We ran r2SCAN + spin-orbit coupling on Cu3Ti-type Cu3Sn (in the setting with a < b) (remark: not checked against measurements) and found that its Sharvin conductance per unit area through the (111) plane is 0.773 ×10¹⁵ S/m² and its average Sharvin conductance per unit area over all plane orientations is 0.766 ×10¹⁵ S/m².
We ran r2SCAN+rVV10 on wurtzite AlN with Be on 8.33% of the cation sites and Hf on 8.33% of the cation sites (stress-free, one quasi-random Al40Be4Hf4N48 cell, single domain) (remark: not checked against measurements) and found that its e33 is 1.80 C/m2, its e31 is -0.70 C/m2, its e15 is -0.27 C/m2 and its e31,f piezoelectric coefficient of a substrate-clamped film is -1.39 C/m2.
When a C atom (in C3H9Si; bonded to 3 H and Si; one of 3 alike) of the adsorbed product of the step SiMe3(NMe2) → SiMe3* + NMe2* on O-precovered Ru(0001) (0.25 ML, hcp sites, 2×2) (adsorbed at an areal density of 0.99/nm²) is calculated with r2SCAN ΔSCF on r2SCAN+rVV10 geometries (remark: its lab check passed, but had no case like this; the product may have lower forms; the hole is probably overscreened in this small cell), the C 1s XPS peak position on a Fermi-referenced binding-energy scale calibrated with one measured line is 284.13 eV.
We ran r2SCAN on polar orthorhombic (Pca21) HfO2 with Y on 12.5% of the cation sites and Ta on 12.5% of the cation sites (stress-free, one quasi-random Hf24Y4Ta4O64 cell, single domain, axis 1 the long one and 3 along the polarization as counted from fluorite) (remark: not checked against measurements) and found that its piezo coefficient d33 is -2.0 pm/V, its piezo coefficient d31 is -5.5 pm/V, its piezo coefficient d32 is -1.6 pm/V, its piezo coefficient d15 is -4.2 pm/V, its piezo coefficient d24 is 7.6 pm/V and its effective piezoelectric coefficient d33,f of a clamped film along c is -3.85 pm/V.
We ran PBEsol on r2SCAN geometries on substitutional silicon on an tantalum site in a-TaC (average over sites) (remark: not checked against measurements; a learned potential made the glass; some hops differ from the host atom's; only 2 sites gave a value; sites were chosen for an easy hop of the host's atom) and found that its E_bind to an adjacent Ta vacancy (> 0 for attraction) is 0.42 eV and its activation energy of the vacancy hop relative to that of Ta itself (difference in barriers minus vacancy binding) is -1.75 eV.
We ran rev-vdW-DF2 on the reaction Al(CH3CH(CH2)CH3)(N(CH3)2)* → Al(N(CH3)2)* + CH3CH(CH2)CH3* on Al-terminated Al3Ti(110) (remark: this method puts whole depositions too far uphill) and found that its reaction energy with each species adsorbed separately is 0.94 eV.
When the reaction SiHF2* → SiHF* + F* on Si-terminated tetragonal WSi2(112) is calculated with harmonic transition-state theory on rev-vdW-DF2 (remark: this method missed its lab check on barriers; the surface itself rearranges; no saddle, as the path falls straight to the products), the log10 k_fwd (s⁻¹) at 200 °C is 9.0, the log10 k_fwd (s⁻¹) at 300 °C is 9.4, the log10 k_fwd (s⁻¹) at 400 °C is 9.8 and the lg(k_rev/s⁻¹) at 300 °C, site-normalised, unit coverages is 7.6.
We ran HSE06 on r2SCAN geometries on an O atom (neighbours Ga at 1.89 Å (which has 5 O), In at 2.11 Å (4 O), In at 2.23 Å (6 O); 2.55 Å from the defect) at an O vacancy (charge +1; the missing O was bonded to 4 In; nearest metals In at 2.1 Å, In at 2.1 Å, In at 2.4 Å, In at 2.4 Å and Ga at 3.8 Å) in indium gallium oxide (amorphous, 2 In per 1 Ga) (remark: a learned potential made the glass; it may ionize in a larger cell) and found that its s contribution to the local spin moment in the PAW sphere is 0.007 electrons and its p-electron spin moment of the atom within its PAW sphere is 0.052 electrons.
We ran r2SCAN+rVV10 on the etch step (*Ge)2(*GeH)GeH + H2O(g) → (*Ge)2(*GeH)Ge(OH) + H2(g) (H2O replacing H) on dimerized Ge(100)-(2×1) with one terminal Ge-H bond per dimer atom (supercell cross-section 1.28 nm²) (remark: its k-points omit Γ, so the gap may be too wide) and found that its lowest unoccupied eigenvalue of the reacted slab, referenced to the vacuum level, with no gas-phase products present is -3.56 eV.
When Si on Be's site in wurtzite BeO in P63mc is calculated with G0W0 from r2SCAN + r2SCAN relaxation energies (remark: an unsure finite-size correction; the host's gap may be too narrow; not converged with the cell's size; not checked against measurements), the (+2/0) thermodynamic transition level above the valence band edge is 7.37 eV.
When a single Ir adatom on one layer of pseudomorphic Rh on Ir(111) is calculated with transition-state theory on r2SCAN+rVV10 (remark: not checked against measurements; the program warned about an electronic state; the added element's arrangement is assumed), the surface-diffusion hop rate per path, lowest-barrier direction, 25 °C is 9.7e+07 s⁻¹, the surface-diffusion hop rate per path, lowest-barrier direction, 100 °C is 7e+08 s⁻¹, the surface-diffusion hop rate per path, lowest-barrier direction, 250 °C is 6.7e+09 s⁻¹ and the surface-diffusion hop rate per path, lowest-barrier direction, 400 °C is 2.3e+10 s⁻¹.
When SiF4 on clean CoSi2(111) with a Si-Co-Si trilayer termination (coverage 0.91 per nm², reacted: split into SiF3 (on Co) and F (on Si), 1 Si-F bond opened) is calculated with rev-vdW-DF2 (remark: not checked against measurements; other products may be lower), the energy change on reactive adsorption of the gas-phase molecule (negative if exothermic) is -0.65 eV.